DFT results

[DFT-PBEsol] Ag7Ba3Pd2 (R-3m) (remark: without LO-TO splitting): top optical phonon = 189 cm-1
[DFT-PBEsol] HfWTi2O8 (Cmmm) (remark: without LO-TO splitting): top optical phonon = 715 cm-1
[DFT-PBEsol] PdNiAu2Sn6 (P21/c) (remark: without LO-TO splitting): top optical phonon = 225 cm-1
[PET-MAD-S 1.6 (machine-learned potential)] Sr3SiCl2 (Immm) (remark: without LO-TO splitting): top optical phonon = 255 cm-1